(V_N + H) near the interface of GaN(0001) with overlying Al₂SiO₅, 1.5 Å into the GaN from interface 1, the Ga face, (0001), of GaN against Al2SiO5 by hybrid DFT (HSE06) (remark: one site in one model; the passivant doesn't stay bonded at the defect; its depth differs with its charge; this method missed its lab check) => Fermi contact coupling of 69Ga at the atom carrying the most spin, charge state +3 2218.9 MHz